crystal, symmetry, theory, remark, K/μ, longitudinal wave velocity [km s⁻¹], transverse wave speed cT [km s⁻¹], average speed of sound [km s⁻¹], Debye temperature TD [K], κ_min [W/m-K]
Sn3Te2S, Immm, r²SCAN+rVV10, "metallic, and in good metals electrons carry most of the heat", 1.69, 3.82, 2.20, 2.44, 236, 0.48
CaSb2F12, C2, r²SCAN+rVV10, -, 1.85, 2.86, 1.60, 1.78, 220, 0.58